Calculated properties

compound, case, theory, remark, result
NEt3 adsorbed on bare Mo(110), "coverage 0.89 per nm², intact", r²SCAN+rVV10, -, "Q_Bader(adsorbate), net -0.09 e; adsorption-induced work function change -1.41 eV"
CH₂ on EtCp-precovered Ru(0001) (1.9 EtCp/nm²), 1.59 nm² cell, rev-vdW-DF2, -, "adsorbate net charge from Bader charge analysis -0.50 e; work function change upon adsorption, ΔΦ -0.05 eV; upper end of the adsorbate's harmonic vibrational spectrum 2935 cm-1"
Cr(CO)₆ adsorbed on the α-cristobalite SiO₂ (101) surface (4.9 single silanols nm⁻²), "coverage 0.61 per nm², intact", r²SCAN+rVV10, -, "Q_Bader(adsorbate), net -0.01 e; vacuum level shift ΔE_vac due to adsorption 0.02 eV"
MeSH adsorbed on bare C54-TiSi2(001), "coverage 0.64 per nm², intact", r²SCAN+rVV10, "the thin slab distorts; the surface is metastable, as it has a lower form", "Q_Bader(adsorbate), net -0.03 e; adsorption-induced work function change -0.40 eV"
"WF6 adsorbed on hydroxylated α-Al2O3(0001), with 15.3 bridging OH per nm²", "coverage 0.73 per nm², intact", r²SCAN+rVV10, a bond of the surface opens, "Q_Bader(adsorbate), net -0.35 e; vacuum level shift ΔE_vac due to adsorption 1.39 eV"
Cu(P(CH₃)₃) moiety bound to the (111) face of elemental copper, -, rev-vdW-DF2, -, adsorbate net charge from Bader charge analysis 0.31 e; ΔΦ upon adsorption (1 adsorbate per 0.9 nm²) -1.71 eV; upper end of the adsorbate's harmonic vibrational spectrum 3040 cm-1
AlCl₃ adsorbed on amorphous HfO₂ with 6.7 F per nm², "coverage 0.84 per nm², intact", r²SCAN+rVV10, "one small patch, and a learned potential made the glass; the surface is metastable, as it has a lower form", "Q_Bader(adsorbate), net 0.13 e; vacuum level shift ΔE_vac due to adsorption 0.06 eV"
SiCl3 adsorbed on Si-terminated Mo3Si(110), -, rev-vdW-DF2, -, adsorbate net charge from Bader charge analysis -0.47 e; ΔΦ upon adsorption (1 adsorbate per 1.35 nm²) 0.54 eV; upper end of the adsorbate's harmonic vibrational spectrum 482 cm-1
OH adsorbed on Rh(111) with an Cl precoverage of 6.0 nm⁻², 1.01 nm² cell, rev-vdW-DF2, -, "adsorbate net charge from Bader charge analysis -0.40 e; work function change upon adsorption, ΔΦ 0.17 eV; upper end of the adsorbate's harmonic vibrational spectrum 3538 cm-1"